{"formula": "Cd4SnTe5", "sg": "I4/mmm, no. 139", "xc": "MACE-MPA-0 (machine-learned potential)", "bulk modulus B0 [GPa]": 42}
{"formula": "Zr2VAu", "sg": "P4/mmm, no. 123", "xc": "MACE-MPA-0 (machine-learned potential)", "bulk modulus B0 [GPa]": 93}
{"formula": "Ti5Ni3", "sg": "P4/mmm", "xc": "SevenNet-0 (machine-learned potential)", "bulk modulus B0 [GPa]": 146}
{"formula": "In2Al4As3Bi3", "sg": "P3m1, no. 156", "case": "with the lattice vectors of In2Al4As3Sb3", "xc": "r2SCAN", "bulk modulus B0 [GPa]": 63}
{"formula": "CdSe", "sg": "R3m", "experiment": "CdSe (P63mc): bulk modulus 55 GPa", "xc": "N12", "bulk modulus B0 [GPa]": 48}
{"formula": "Ru2Ir3Co", "sg": "Amm2, no. 38", "xc": "SevenNet-0 (machine-learned potential)", "bulk modulus B0 [GPa]": 303}
{"formula": "Sr2FeAsO6", "sg": "I4/m, no. 87", "case": "FM state", "xc": "PBEsol", "bulk modulus B0 [GPa]": 168}
{"formula": "Ti6C2O", "sg": "P4_2/mnm, no. 136", "xc": "PBEsol", "bulk modulus B0 [GPa]": 198}
{"formula": "ZnAlNSe", "sg": "R3m, no. 160", "xc": "PBEsol", "bulk modulus B0 [GPa]": 110}
{"formula": "AgZn5", "sg": "P-62m, no. 189", "xc": "PET-OMAD-S (machine-learned potential)", "bulk modulus B0 [GPa]": 106}
{"formula": "Fe2Al3", "sg": "P-3m1, no. 164", "xc": "r2SCAN", "remark": "not the ground state; doubtful", "bulk modulus B0 [GPa]": 113}
{"formula": "Zr5WZn2", "sg": "I4/mmm", "xc": "PBEsol", "bulk modulus B0 [GPa]": 117}